{"compound": "the gas-phase reaction Mo(C2H4)(CO)5 → Mo(C2H4)(CO)4 + CO", "method": "ωB97M(2)//PBE0-D3(BJ)", "remark": "this method missed its lab check", "bond dissociation enthalpy at 298 K [kJ/mol]": 149.4}
{"compound": "gas-phase reaction SbH2(NEtMe) → SbH2 + NEtMe", "method": "ωB97M(2)//PBE0-D3(BJ)", "remark": "not checked against measurements", "bond dissociation enthalpy at 298 K [kJ/mol]": 209.3}
{"compound": "gas-phase reaction Ni(nacnac)2 → Ni(nacnac) + nacnac", "system": "nacnac: N,N'-dimethyl-2,4-pentanediiminato", "method": "r²SCAN-D4//PBE0-D3(BJ)", "remark": "not checked against measurements", "bond dissociation enthalpy at 298 K [kJ/mol]": 363.4}
{"compound": "the gas-phase reaction Cu(hfac)(thf) → Cu(hfac) + THF", "system": "hfac: hexafluoroacetylacetonato, thf: tetrahydrofuran", "method": "PBE0-D3(BJ)", "remark": "this method missed its lab check", "bond dissociation enthalpy at 298 K [kJ/mol]": 102.3, "reaction entropy at 298 K and 1 bar [J/(mol K)]": 154}